Computed values

Task: estimate the PBEsol result for monoclinic Cu<sub>2</sub>Ge<sub>4</sub>Sb<sub>5</sub>As in Cm (remark: without LO-TO splitting).
Answer: ω<sub>max</sub>(Γ) 258 cm⁻¹

Task: estimate the PBEsol result for orthorhombic Ru<sub>4</sub>NbTi<sub>3</sub> in Pmmm.
Answer: E<sub>form</sub> -0.62 eV/atom

Task: estimate the HSE06 result for cubic Cu<sub>2</sub>Ni<sub>6</sub>C in Fm-3m (remark: without LO-TO splitting).
Answer: ω<sub>max</sub>(Γ) 652 cm⁻¹

Q: What does SevenNet-0 (machine-learned potential) give for cubic SnInNiPd in F-43m?
A: The minimum optical phonon frequency ω<sub>min</sub> at the Γ point (imaginary modes negative) is -39.66 cm⁻¹.

Q: What does MACE-MPA-0 (machine-learned potential) give for tetragonal FeNb<sub>2</sub> in I4/mcm?
A: The minimum optical phonon frequency ω<sub>min</sub> at the Γ point (imaginary modes negative) is 98.19 cm⁻¹.

Task: estimate the MS-B86bl result for tetragonal GaB<sub>4</sub>As<sub>4</sub>Sb in I-4.
Answer: E<sub>form</sub> 0.03 eV/atom

Q: What does PBEsol give for Mg4CdZnO6 in C2/m?
A: The minimum optical phonon frequency ω<sub>min</sub> at the Γ point (imaginary modes negative) is 112.2 cm⁻¹, the direction-averaged optical dielectric constant is 3.998 and the static refractive index n(0) averaged over directions is 2.000.

Task: estimate the r2SCAN result for hexagonal Ba<sub>2</sub>Zn<sub>2</sub>SiAl in P-6m2 (remark: doubtful: two programs disagree under PBEsol).
Answer: ρ<sub>0λ</sub> along c 506.2 10⁻¹⁶ Ω m²

Task: estimate the PBEsol result for trigonal ordered Sc<sub>0.5</sub>In<sub>0.5</sub>N in P3m1 (-3% uniaxial strain along [1-100]).
Answer: V/N 14.6 A^3/atom

Q: What does r2SCAN give for rhombohedral LaNa<sub>2</sub>O<sub>6</sub>I in R-3 (-1% biaxial strain in the (11-20) plane)?
A: The minimum optical phonon frequency ω<sub>min</sub> at the Γ point (imaginary modes negative) is 115.5 cm⁻¹, the direction-averaged optical dielectric constant is 3.395 and the static refractive index n(0) averaged over directions is 1.843.

Task: estimate the PET-MAD-S 1.6 (machine-learned potential) result for rhombohedral Zn<sub>2</sub>Hg<sub>2</sub>SnTe<sub>5</sub> in R3m.
Answer: compression modulus 37 GPa

Q: What does SevenNet-0 (machine-learned potential) give for cubic TlLa<sub>7</sub> in Fm-3m?
A: The aggregate compressional wave velocity V<sub>P</sub> is 2.132 km/s, the polycrystalline shear wave velocity is 0.681 km/s and the elastic-constant Debye temperature T<sub>D</sub> is 70.68 K.

Task: estimate the PBEsol+SOC result for tetragonal Pd<sub>3</sub>Mo in I4/mmm.
Answer: density of states within about 0.2 eV of the Fermi energy 0.761 states/eV per atom

Q: What does PBEsol give for WSi in P4/nmm (+2% uniaxial strain along [100]) (remark: without LO-TO splitting)?
A: The ω<sub>max</sub>(Γ) is 382 cm⁻¹.

Q: What does GFN1-xTB (tight binding) give for monoclinic Al<sub>2</sub>GaInP<sub>4</sub> in Cm (-4.5% biaxial strain in the (001) plane)?
A: The strain-induced change in total energy is 35.99 meV/atom and the mean in-plane stress (negative in compression) is -5.838 GPa.

Q: What does PBEsol give for Na2SrPbBr6 in R3 (remark: without LO-TO splitting)?
A: The ω<sub>max</sub>(Γ) is 153 cm⁻¹.